When Ta2MoFe6 (P-6m2) is calculated with DFT (r2SCAN), the total magnetic moment per atom is 1.6 μB/atom. When Ba2Mn2O5 (Ama2, No. 40) is calculated with DFT (r2SCAN), the bulk modulus K is 100 GPa. We ran DFT (r2SCAN) on Ca2La2O5 (I4/mmm, No. 139) and found that its mean atomic volume is 17 Å3/atom. We ran DFT (r2SCAN) on SrZnO (Cmcm) and found that its mean atomic volume is 16 Å3/atom. When FeAlO3 (C2/m) is calculated with r2SCAN+U, the E_f is -2.5 eV/atom. We ran r2SCAN+rVV10 on β-gallium selenide (P63/mmc, No. 194) and found that its E_f is -0.7 eV/atom. As measured, GaSe (phase not stated) has a formation enthalpy of -35 kcal/mol (298 K, combustion calorimetry). When NaBi2 (C2/m, No. 12) is calculated with r2SCAN+rVV10, the total magnetic moment per atom is 0.0 μB/atom. When the (211) YTh2MnC3 surface (P4/mmm, No. 123) is calculated with DFT (r2SCAN), the surface formation energy is 1.2 J/m². We ran PET-MAD, harmonic, on a structure that the potential relaxed and DFT didn't on Ba2MoN2 (Pnma, No. 62) and found that its lowest Γ-point optical phonon frequency from a machine-learned potential (negative if imaginary) is 49 cm^-1, its maximum phonon frequency at Γ from a machine-learned interatomic potential (no NAC) is 753 cm^-1, its minimum phonon frequency over cell-doubling q-points with a machine-learned interatomic potential (negative values denote imaginary frequencies) is 25 cm^-1, its frequency of the most unstable phonon mode with a machine-learned interatomic potential (negative, or 0 if all modes are stable) is 0 cm^-1, its phonon ω_max (MLIP) is 753 cm^-1 and its average phonon frequency from a machine-learning interatomic potential is 222 cm^-1. We ran DFT (r2SCAN) on the (310) Ni5N surface (I4/m, No. 87) (NSP calculation) and found that its surface formation energy is 2.0 J/m². When GeTa2O7 (Pnma) is calculated with r2SCAN+rVV10, the E_f is -2.7 eV/atom. We ran r2SCAN+U on Ni2CoMoO6 (Pc, No. 7) and found that its largest atomic magnetic moment is 2.47 Bohr magnetons, its spontaneous magnetization is 0.00 T and its energy advantage of parallel spin alignment over the best alternative arrangement is -31 meV per magnetic atom. When FeGa2 (I4/mmm, No. 139) is calculated with DFT (r2SCAN), the total magnetic moment per atom is 0.0 μB/atom. When ZrAs2O5 (P21/c, No. 14) is calculated with r2SCAN+rVV10, the E_f is -2.2 eV/atom. When ReO3-type aluminum fluoride is calculated with DFT (r2SCAN), the E_f is -3.9 eV/atom. When AlF3 (R-3c) is measured, the formation enthalpy is -1504 kJ/mol (298 K). When Cr2ZrO4 (I41/a, No. 88) is calculated with DFT (r2SCAN), the density ρ is 5.80 g/cm3, the formation energy ΔEcp relative to the most competing phases is 106 meV atom⁻¹ and the crystal binding energy relative to isolated atoms is 6.09 eV/atom.